| Crystal | Space group | System | Functional | Remark | E_f,eff (300 °C, stoichiometric composition) [eV] |
|---|---|---|---|---|---|
| tetragonal moly disilicide (MoSi2) | I4/mmm | native silicon interstitial | RPBE | not checked against measurements; may not be converged with the cell's size | 4.87 |